- WB4 [P63/mmc]: HISS+SOC density of states within about 0.2 eV of the Fermi level 0.062 states/eV per atom